First-principles data

| Crystal | Symmetry | Case | Functional | Calculated band gap [eV] |
|---|---|---|---|---|
| ordered Ba0.5Ca0.5TiO3 | P4/mmm, no. 123 | under uniaxial strain of -1% in the [001] direction | r2SCANh | 3.06 |
| SiSn | Fmmm | -3.6% biaxial strain in the (010) plane, other dimensions held | HSE | 0.00 |